Simulation summary

Q: What does ωB97M-V/C-PCM//B3LYP-D4 give for the aqueous cleavage of the Si-N bond of Si(OH)3-NHSiH3 (a cluster model of silicon nitride) by water (helped by NH4⁺) (3 added explicit waters, c(etchant) = 1 mol/L, along the associative path) (remark: this method missed its lab check; the change with temperature is unreliable; ωB97M-V's Si-N barriers are far below those from measured etch rates)?
A: The common logarithm of the transition-state theory (TST) rate per bond per second in 1 molar etchant at 80 °C is 0.0.